Neutral antisite indium on the arsenic sublattice (next to 4 In) in In₄AlAs₄Sb (I4̄m2, tetragonal) (30-atom cell, from the pure elements) was studied in PBEsol, where its formation energy E_f equals 2.01 eV.

A neutral Fe vacancy in NbFe4Pd (F-43m) (24-atom cell, from the pure elements) was studied in HSE06 (remark: doubtful: it includes the strain energy of another functional's geometry), where its formation energy E_f equals 0.85 eV.

Within PET-OMAD-S+D3(BJ) (machine-learned potential), a neutral Ga vacancy (site 5 of 6) in InGa6Sb7 (P1) (28-atom cell, from the pure elements) is found to have a formation energy E_f of 1.86 eV.

A neutral thallium vacancy in a sheet of RuTlOCl₄ (28-atom cell, from the pure elements) was studied in SevenNet-l3i5 (machine-learned potential), where its formation energy E_f equals 2.35 eV.

Neutral antisite zinc on the bismuth sublattice in intermetallic Pd₆ZnBi (P4/mmm, tetragonal) (32-atom cell, from the pure elements) was studied in HSE06 (remark: doubtful: it includes the strain energy of another functional's geometry), where its formation energy E_f equals 0.44 eV.

Within PBEsol, a neutral aluminum vacancy (12-fold site) in intermetallic Ca₂PdCuAl₄ (Amm2, orthorhombic) (32-atom cell, from the pure elements) is found to have a formation energy E_f of 1.94 eV.

A neutral oxygen vacancy (site 4 of 4) in potassium titanium niobium oxide K₂TiNbO₆ (P4mm, tetragonal) (30-atom cell, from the pure elements) was studied in HSE06 (remark: doubtful: it includes the strain energy of another functional's geometry), where its formation energy E_f equals -1.67 eV.

A neutral Cl vacancy in Cs2SnCl2I2 (I4/mmm) (35-atom cell, from the pure elements) was studied in MACE-MPA-0 (machine-learned potential), where its formation energy E_f equals 2.48 eV.

A neutral Nb vacancy (site 1 of 2) in HfNb2TiO8 (Pm) (24-atom cell, from the pure elements) was studied in r²SCAN+D3(BJ), where its formation energy E_f equals 6.34 eV.

Within HSE06, neutral antisite sulfur on the selenium sublattice in Pb₄S₂SeTe (Pm, monoclinic) (32-atom cell, from the pure elements) (remark: doubtful: it includes the strain energy of another functional's geometry) is found to have a formation energy E_f of 0.17 eV.

A neutral hydrogen vacancy in potassium barium cobalt hydride KBaCoH₆ (F4̄3m, cubic) (36-atom cell, from the pure elements) was studied in HSE06 (remark: doubtful: it includes the strain energy of another functional's geometry), where its formation energy E_f equals 0.98 eV.

Within LDA, a neutral cobalt vacancy in intermetallic VMnFeCo (F4̄3m, cubic) (32-atom cell, from the pure elements) (remark: doubtful: it includes the strain energy of another functional's geometry) is found to have a formation energy E_f of 2.75 eV.

Within HSE06, a neutral selenium vacancy (3-fold site) in cobalt selenide Co₅Se₈ (I4̄m2, tetragonal) (26-atom cell, Co-rich) (remark: doubtful: it includes the strain energy of another functional's geometry) is found to have a formation energy E_f of 1.60 eV.

Within r²SCAN, neutral antisite vanadium on the calcium sublattice in calcium vanadium oxide Ca₂VO₃ (Immm, orthorhombic) (36-atom cell, from the pure elements) is found to have a formation energy E_f of 2.19 eV.

Neutral antisite copper on the silicon sublattice (3-fold site) in calcium lanthanum copper silicide Ca₂LaCu₄Si₄ (Immm, orthorhombic) (33-atom cell, from the pure elements) was studied in LDA (remark: doubtful: it includes the strain energy of another functional's geometry), where its formation energy E_f equals 1.34 eV.

A neutral selenium vacancy in La₃SeO₃ (R3̄, rhombohedral) (28-atom cell, from the pure elements) was studied in r²SCAN+D4, where its formation energy E_f equals 5.09 eV.

A neutral selenium vacancy in ordered CdS₀.₅Se₀.₅ (I4₁/amd, tetragonal) (32-atom cell, from the pure elements) was studied in MS0 (remark: doubtful: it includes the strain energy of another functional's geometry), where its formation energy E_f equals 1.99 eV.

Within PET-MAD-S 1.6 (machine-learned potential), neutral antisite yttrium on the gallium sublattice (site 3 of 3) in ordered YGa₀.₇₅Al₀.₂₅ (Pmm2, orthorhombic) (32-atom cell, from the pure elements) is found to have a formation energy E_f of 2.88 eV.

Within PBEsol, a neutral carbon vacancy (next to 5 Hf and 1 Zr) in Hf₃Zr₂C₂N₃ (I4mm, tetragonal) (50-atom cell, from the pure elements) is found to have a formation energy E_f of 1.50 eV.

Within r²SCAN, a neutral palladium vacancy (7-fold site) in palladium telluride Pd₃Te₄ (C2/m, monoclinic) (28-atom cell, Pd-rich) is found to have a formation energy E_f of 1.02 eV.

Within BEEF-vdW, neutral antisite silicon on the chromium sublattice in LaCr₂Si₂C (P4/mmm, tetragonal) (24-atom cell, from the pure elements) (remark: doubtful: it includes the strain energy of another functional's geometry) is found to have a formation energy E_f of 1.86 eV.

Within r²SCAN, a neutral zinc vacancy (4-fold site) in calcium zinc silicide Ca₂Zn₆Si₃ (P31m, trigonal) (33-atom cell, from the pure elements) (remark: doubtful: it includes the strain energy of another functional's geometry) is found to have a formation energy E_f of 1.28 eV.

Within HSE06, a neutral hafnium vacancy (site 1 of 2) in lead hafnium tin oxide Pb₃Hf₂SnO₉ (P3m1, trigonal) (30-atom cell, from the pure elements) (remark: doubtful: it includes the strain energy of another functional's geometry) is found to have a formation energy E_f of 16.82 eV.

Within LDA, a neutral interstitial oxygen atom in In₅GaP₄As₂ (P3m1, trigonal) (36-atom cell, from the pure elements) (remark: doubtful: it includes the strain energy of another functional's geometry) is found to have a formation energy E_f of -1.81 eV.